Crystal; System; Method; Remark; Enthalpy at 298 K relative to the separated reactants [kJ/mol]
reactant adduct in the vapor-phase protolysis step ScBrF2 + HF → ScF3 + HBr; spin singlet; PBE0-D3(BJ)//ωB97X-D3(BJ); not checked against measurements; -78.8
initial complex of NbI5 with Al(CH3)2Cl on the gas-phase ligand-exchange pathway to NbClI4 + Al(CH3)2I; spin singlet; PW6B95-D3(BJ)//ωB97X-D3(BJ); not checked against measurements; -43.4
the reactant complex of the gas-phase abstraction RhH(PF3)4 + CH3 → Rh(PF3)4 + CH4; doublet; PW6B95-D3(BJ)//ωB97X-D3(BJ); not checked against measurements; -13.0
reactant complex of the gas-phase ligand exchange PtH2(MeCp)(CH3) + AlH3 → PtH3(MeCp) + AlH2(CH3); spin singlet; r²SCAN-D4//ωB97X-D3(BJ); not checked against measurements; -62.8
the product complex of the gas-phase protolysis Mo((CH3)3CN)2(N(CH3)2)2 + CH3CH(CH3)OH → Mo(CH3CH(CH3)O)((CH3)3CN)2(N(CH3)2) + HN(CH3)2; singlet; r²SCAN-D4//ωB97X-D3(BJ); not checked against measurements; -68.7
reactant complex of the gas-phase ligand exchange Ti(CH3)Cl3 + Al(N(CH3)2)3 → Ti(N(CH3)2)Cl3 + Al(N(CH3)2)2(CH3); spin singlet; PW6B95-D3(BJ)//ωB97X-D3(BJ); not checked against measurements; -127.3
the reactant complex of the gas-phase ligand exchange Ta(N(CH3)2)5 + AlH(CH3)2 → TaH(N(CH3)2)4 + Al(N(CH3)2)(CH3)2; singlet; r²SCAN-D4//ωB97X-D3(BJ); not checked against measurements; -83.7
the reactant complex of the gas-phase abstraction Ta(N(CH3)2)5 + H → Ta(CH3NCH2)(N(CH3)2)4 + H2; doublet; ωB97M-V//ωB97X-D3(BJ); not checked against measurements; -54.8
reactant complex of the gas-phase protolysis Ir(EtCp)(CO)2 + HCOOH → Ir(HCOO)(CO)2 + EtCpH; "singlet; EtCpH: 1-ethylcyclopentadiene"; PBE0-D3(BJ)//ωB97X-D3(BJ); not checked against measurements; -37.9
pre-reaction complex of the gas-phase protolysis VCl4 + (CH3)3CNH2 → V((CH3)3CNH)Cl3 + HCl; doublet state; ωB97M-V//ωB97X-D3(BJ); not checked against measurements; -69.5
reactant adduct in the vapor-phase protolysis step In(CH3)3 + H2O2 → In(CH3)2(OOH) + CH4; spin singlet; PBE0-D3(BJ)//ωB97X-D3(BJ); not checked against measurements; -34.9
product complex of the gas-phase abstraction Cu(dmap)2 + OH → Cu(CH3N(CH3)CHCH(CH3)O)(dmap) + H2O; "singlet; dmap: 1-dimethylamino-2-propoxide"; r²SCAN-D4//ωB97X-D3(BJ); not checked against measurements; -216.0